Simulation summary

[DFT (r2SCAN)] BiTe (R-3m), wavelength: 633, thickness: 10: smallest principal value of ħω_p = 0.31 eV, principal plasma energy ratio ħω_p,mid/ħω_p,max = 1, R(633 nm) = 61 %, negative of the ratio of the real to the imaginary part of the permittivity at 633 nm = 0.00, color coordinate L* = 84, CIE a* = -1